DFT results

O6 Sr2 Ti1 Zr1 in P4/m, No. 83 by rigid-ion Morse (force field) (remark: doubtful: the cell and its end members may not have kept one structure) => enthalpy of mixing ΔH_mix from the P4/mbm end members SrTiO₃ and SrZrO₃ 11.00 meV/atom
ordered Al₀.₇₅Ga₀.₂₅N in Pm3̄m, No. 221, neutral N-site vacancy (next to 4 Al and 2 Ga), 32-atom cell, from the pure elements by DFT (PBE) (remark: doubtful: it includes the strain energy of another functional's geometry) => E_f 4.4 eV
chalcopyrite lithium gallium selenide by MACE-MPA-0 (machine-learned potential) => bulk modulus K 31 GPa
ordered In₀.₅Al₀.₅O in P6₃/mmc, No. 194, neutral Al-site vacancy, 32-atom cell by DFT (PBEsol) (remark: doubtful: the moment doesn't fit the electron count, so bands are partly filled on this k-mesh) => total spin moment per cell 1.5 Bohr magnetons, maximum local spin moment 0.157 Bohr magnetons